According to PBEsol on HSE06 geometries, H$_\text{i}$–V$_\text{O}$ in corundum (Al$_2$O$_3$) (charge 0, spin 1/2, about C1 symmetry, nucleus: Al with 1 H at 1.65 Å and 5 O at 1.85 to 2.00 Å, 3.43 Å from the atom with the most spin) (remark: this charge is never the stable one) has a quadrupole coupling eQVzz/h of ²⁷Al of -5.75 MHz and a net spin on the atom (in its Voronoi cell) of 0.045 electrons.